NiMn3 (#139); OFR2 (remark: doubtful: it includes the strain energy of another functional's geometry); heat of formation: -0.02 eV atom⁻¹
NpOI (#129); r2SCAN+D3(BJ); heat of formation: -2.64 eV atom⁻¹
Ir7CoGe8 (#146); SevenNet-0 (machine-learned potential); heat of formation: -0.28 eV atom⁻¹
ReZnPbSrO6 (#82); DFT-PBEsol; heat of formation: -1.81 eV atom⁻¹
ZrTi6Si4 (R-3m); OFR2; heat of formation: -0.63 eV atom⁻¹
α-cristobalite beryllium difluoride; SevenNet-l3i5+D3(BJ) (machine-learned potential); heat of formation: -3.27 eV atom⁻¹ [expt.: BeF2 (quartz type, P3121): formation enthalpy -1013.8 kJ/mol, or -3.5024 eV/atom (298 K)]
PdPt2La3Mg3 (#189); OFR2 (remark: doubtful: it includes the strain energy of another functional's geometry); heat of formation: -0.83 eV atom⁻¹
ordered Sn0.5Ge0.5 (#194); DFT-PBEsol; heat of formation: 0.03 eV atom⁻¹